crystal & symmetry & system & functional & remark & result \\
\hline
α-Al₂O₃ & R3̄c & interstitial molybdenum (Moᵢ), net magnetization 3 μB (q = +3), 2 μB (q = +2) & DD-r2SCAN & the same atoms are lower as another defect; such values missed their lab check & emission width at 0 K (electron capture at charge +3) 0.77 eV; emission width at 0 K (hole capture at charge +2) 0.75 eV \\
bilayer of α-In2Se3-type Al2Te3 (fourfold side down) on α-In2Se3-type Al2Te3 (fourfold side up) in AcBbA CbBaC stacking & - & atomic planes listed from the bottom, A/B/C for anions and a/b/c for cations & rev-vdW-DF2 & not checked against measurements & valence band maximum relative to the vacuum above -5.700 eV; conduction band minimum relative to the vacuum above -4.945 eV \\